DFT results

1. alpha-Bi2Te3, La-for-Bi substitution, with the pure elements as reservoirs: HSE06 hybrid DFT (remark: a hybrid suits this metal reservoir poorly; not checked against measurements) defect formation energy at mid-gap -3.55 eV, favoured charge state with the Fermi energy at the middle of the band gap 0.00 e, E_form at the VBM (q = 0) -3.55 eV